Calculated properties

At the r²SCAN level, Ge4 Hf4 Ni1 [C2/m, No. 12] shows a shear elastic modulus of 86 GPa and an elastic modulus (E) of 216 GPa.